Simulation summary

Li2TlAlSe4 (space group I-4), -3% biaxial strain in the (001) plane; GGA-PBEsol; static dielectric constant 11
CaCd3O4 (space group Pmmm); r²SCAN; electron effective mass 0.20 m_e
PtTi2W (space group P4/mmm); LDA; volume 15 Å³/atom
SrCaCu2Si2 (space group P4mm); HSE12s+SOC; computed band gap 0.0 eV